Fm-3m HgF2(111) grown on F-43m GaAs(111)B, lattice match 2 was studied in r2SCAN+rVV10, where its work of separation equals 1.97 J/m^2, its minimum distance across the interface d_min equals 1.87 angstrom and its interfacial dipole equals 1.31 eV.
P-4m2 InGaSb2(100) [zincblende (110)] grown on P6_3mc CdS(10-10) was studied in r2SCAN+rVV10, where its work of separation equals 0.419 J/m^2, its minimum distance across the interface d_min equals 2.55 angstrom and its interfacial dipole equals -0.406 eV.
P-4m2 InGaP2(100) [zincblende (110)] grown on P-3m1 CaMg2Sb2(0001) was studied in r2SCAN+rVV10, where its work of separation equals 0.893 J/m^2, its minimum distance across the interface d_min equals 2.49 angstrom and its interfacial dipole equals 0.980 eV.
Within r2SCAN+rVV10, Ibam SiS2(110) grown on Fd-3m Si(100) is found to have a work of separation of 0.237 J/m^2, a minimum distance across the interface d_min of 2.60 angstrom and an interfacial dipole of -0.729 eV.
C2/m In2Si2O7(010) grown on I-42d AgGaSe2(110) was studied in r2SCAN+rVV10, where its work of separation equals 1.28 J/m^2, its minimum distance across the interface d_min equals 1.83 angstrom and its interfacial dipole equals -0.665 eV.
Fd-3m La2Zr2O7(110) on Fm-3m LiI(100), fit 2 was studied in r2SCAN+rVV10, where its work of separation equals 0.447 J/m^2, its minimum distance across the interface d_min equals 1.78 angstrom and its interfacial dipole equals -0.560 eV.
Within r2SCAN+rVV10, Pmc2_1 ScAlN2(110) [wurtzite (10-10)] grown on Pm-3m SrTiO3(110) is found to have a work of separation of 1.46 J/m^2, a minimum distance across the interface d_min of 1.78 angstrom and an interfacial dipole of -0.262 eV.
NiAl(110) on top of HfC(001) was studied in r2SCAN+rVV10, where its work of separation equals 2.36 J/m^2, its min(W_sep, 2γ_metal) equals 2.36 J/m^2, its Young contact angle θY equals 79.5 deg and its interfacial distance equals 2.22 angstrom.